Compound; Space group; System; Method; Remark; Result; expt.
WRe2S5Te; No. 156; -; rVV10; without LO-TO splitting; highest zone-center phonon frequency 405 cm⁻¹; -
NiAs-type ScTe; -; +1.5% uniaxial strain along [11-20]; LDA; -; lowest optical phonon at the zone centre (negative if imaginary) 124.3 cm⁻¹; -
Sr3Sc2O6; No. 139; +1.2% biaxial strain in the (001) plane; HSE06+BSE; -; "binding energy of the lowest direct exciton 0.724 eV; refractive index at 589 nm with excitons 1.979"; -
YPdAg4; No. 216; -; r2SCAN; -; "density of states within about 0.2 eV of the Fermi level 0.628 states/eV per atom; Drude plasma energy (mean over directions) 4.763 eV; resistivity times mean free path, ρλ (mean over directions) 12.66 10⁻¹⁶ Ω m²"; -
TiCuAl2; No. 119; -; HSE06; -; theoretical band gap 0.00 eV; -
CaCdCu4O6; Pmm2; -3% biaxial strain in the (100) plane; r2SCAN+SOC; -; "density of states within about 0.4 eV of the Fermi level 0.286 states/eV per atom; energy relative to the unstrained cell 7.756 meV/atom; mean in-plane stress, positive in tension -3.570 GPa"; -
Mo5Ir; No. 65; -; r2SCAN; -; "density 12.01 g/cm³; mean distance to the nearest neighbour 2.687 Å; lattice constant a 4.457 Å; lattice constant b 9.372 Å; lattice constant c 4.447 Å; mean distance from the Mo site to its 8 nearest neighbours 2.714 Å"; -
In3Al3Sb2As4; No. 156; -2% biaxial strain in the (11-20) plane; DSH; -; theoretical smallest direct gap 1.043 eV; -
Li2HfCl6; R-3; -3% uniaxial strain along [11-20]; DD-r2SCANH; -; theoretical smallest direct gap 7.465 eV; -
PbCdBr2I2; C2/m; -; HSE06+D3; -; theoretical band gap 3.39 eV; -
MnAu2; No. 139; -; WC; -; "density of states within about 0.2 eV of the Fermi level 0.332 states/eV per atom; mean Fermi velocity 7.891 10⁵ m/s; spin polarisation near the Fermi level -4.20 %; largest spin moment on one atom 3.929 μB"; ordered moment = 3 μB (CaC2 type, for Mn)
La3NOSeS; No. 8; -; r2SCAN+D3(BJ)-ATM; -; mean electron effective mass 0.94 electron masses; -
Ta3W2Mo; No. 10; -; PET-OMat-S (machine-learned potential); without LO-TO splitting; highest zone-center phonon frequency 214 cm⁻¹; -
MgPSe; No. 31; -; PBEsol; -; "longitudinal speed of sound in a polycrystal 5.046 km/s; transverse speed of sound in a polycrystal 2.731 km/s; elastic Debye temperature 331.3 K"; -
V3Si5Ge; No. 5; -; r2SCAN; -; "density 5.272 g/cm³; mean distance to the nearest neighbour 2.475 Å; lattice constant a 4.573 Å; lattice constant b 7.922 Å; lattice constant c 6.362 Å; β of the conventional cell 90.04 °"; -
Cr2In; No. 139; -; PET-OMat-S (machine-learned potential); -; "shear modulus (Hill average) 66.22 GPa; Young's modulus (Hill average) 157.7 GPa; elastic constant C11 175.4 GPa; elastic constant C12 22.13 GPa; elastic constant C13 63.97 GPa; elastic constant C33 116.0 GPa"; -
BaPdZnGa; No. 160; -; HSE06; -; theoretical band gap 0.00 eV; -
Tl2TeCl2Br4; I4/m; -; rMGGAC; -; mean electron effective mass 0.67 electron masses; -
KFeO6Cl; No. 149; -; HSE06; -; formation energy -0.33 eV per atom; -
CrGe2; P6222; -; PBEsol; -; "elastic constant C33 339.8 GPa; elastic constant C44 110.8 GPa; Poisson's ratio (Hill average) 0.225; longitudinal speed of sound in a polycrystal 6.166 km/s; transverse speed of sound in a polycrystal 3.675 km/s; elastic Debye temperature 509.0 K"; -
LiYPtPb; No. 216; on the lattice of LiYPtSn; PBEsol; without LO-TO splitting; highest zone-center phonon frequency 329 cm⁻¹; -
Au2MgSiTe4; No. 82; -; PET-OMat-S (machine-learned potential); -; volume 31.4 Å³ per atom; -
AgInGeO4; No. 82; -; MACE-MPA-0 (machine-learned potential); -; formation energy -1.39 eV per atom; -
WPt2Cu; No. 123; +1.5% biaxial strain in the (100) plane; HSE06; without LO-TO splitting; highest zone-center phonon frequency 197 cm⁻¹; -
RhO2F6; No. 2; at 2 GPa; LDA; -; net magnetic moment 0.11 μB per atom; -
SiO2; No. 5; +1.5% uniaxial strain along [100], other dimensions held; r2SCAN+D4; -; "mean electronic relative permittivity 1.968; long-wavelength refractive index (mean over directions) 1.403"; "unstrained SiO2 (amorphous, fused quartz): refractive index = 1.47 (approximate); unstrained SiO2 (phase not stated): electronic permittivity = 2.3 (from n squared)"
Zn2Be3Te5; No. 119; -; r2SCAN; without LO-TO splitting; highest zone-center phonon frequency 497 cm⁻¹; -
InGa3Sb2As2; P3m1; -; PBEsol; "metallic, and in good metals electrons carry most of the heat; the lattice part leaves out scattering by electrons, so may be too high"; "lowest optical phonon at the zone centre (negative if imaginary) 35.55 cm⁻¹; mean lattice thermal conductivity at 300 K 14.73 W/(m K); lattice thermal conductivity across the c axis at 300 K 15.40 W/(m K); lattice thermal conductivity along the c axis at 300 K 13.38 W/(m K); mean lattice thermal conductivity at 300 K with a single isotope of each element 14.88 W/(m K)"; -
Ag; -; -; r2SCAN; -; "electron-phonon coupling constant λ 0.142; electrons' mean free path at 300 K 49.32 nm"; electron–phonon coupling constant = 0.13 (recommended thermodynamic lambda)
LaHgO6I; No. 149; -; r2SCAN+D3(BJ); -; "lowest optical phonon at the zone centre (negative if imaginary) -37.18 cm⁻¹; mean electronic relative permittivity 4.016; long-wavelength refractive index (mean over directions) 2.004; birefringence (extraordinary less ordinary index) -0.139"; -
ordered Ba0.5Ca0.5F2; No. 141; -; PBEsol; -; bulk modulus 71 GPa; -
Bi2TlO4F; No. 12; -; BEEF-vdW; -; formation energy -1.31 eV per atom; -